DFT results

- zinc-blende gallium monoarsenide (space group F-43m, cubic), defect pair of the Ga vacancy and B on the Ga site, charge 0, spin 3/2, about Cs symmetry, nucleus: As with 1 B at 2.16 Å and 3 Ga at 2.49 Å, 3.47 Å from the atom with the most spin: r2SCAN on HSE06 geometries (remark: the ground state is unsure) quadrupole coupling constant e²qQ/h of ⁷⁵As 37.2 MHz, N↑ − N↓ in the atom's Voronoi cell 0.042 electrons